Cd2SnGeP4 (I-4) was studied in Boltzmann equation in r²SCAN, where its share of the lattice thermal conductivity that is tunnelling between modes at 300 K by the Boltzmann equation in r2SCAN equals 0.38 %, its ratio of the best direction's lattice thermal conductivity to the worst's at 300 K by the Boltzmann equation in r2SCAN equals 1.08, its lattice thermal conductivity in its worst direction at 300 K by the Boltzmann equation in r2SCAN equals 12.96 W/(m K), its mean width of the phonons, as a share of their frequency, at 300 K by the Boltzmann equation in r2SCAN equals 0.57 % and its mean lattice thermal conductivity at 300 K by the Boltzmann equation in r2SCAN equals 13.63 W/(m K). Within r²SCAN+rVV10, monoclinic ordered CdSb₀.₅As₀.₅ (P2₁/c, monoclinic) is found to have a bulk modulus of 54 GPa.